According to a collision-limit estimate on r2SCAN-D4//PBE0-D3(BJ), the gas-phase reaction Ru(Me-amd)2(CO)2 → Ru(Me-amd)2(CO) + CO (Me-amd: N,N'-dimethylacetamidinato) (remark: not checked against measurements) has a log10 k∞ (s⁻¹), upper bound, 200 °C of -3.7, a log10 k∞ (s⁻¹), upper bound, 300 °C of 0.1 and a log10 k∞ (s⁻¹), upper bound, 400 °C of 2.9.

According to a collision-limit estimate on ωB97M(2)//PBE0-D3(BJ), the gas-phase reaction PH2Et → PH2 + Et (remark: not checked against measurements) has a log10 k∞ (s⁻¹), upper bound, 200 °C of -13.5, a log10 k∞ (s⁻¹), upper bound, 300 °C of -7.8 and a log10 k∞ (s⁻¹), upper bound, 400 °C of -3.8.